DFT results

- the reactant complex of the gas-phase protolysis Rh(CH3O)Cl2 + CH3OH → Rh(CH3O)2Cl + HCl, singlet: PBE0-D3(BJ)//ωB97X-D3(BJ) (remark: not checked against measurements) enthalpy at 298 K with respect to the infinitely separated reactants -76.7 kJ/mol